compound & symmetry & theory & remark & theoretical band gap E_g [eV] \\
\hline
monoclinic ordered Hg0.5Zn0.5Se & P2 & GGA-PBE & doubtful: the gap is so narrow that the bands may be crossed or inverted & 0.10 \\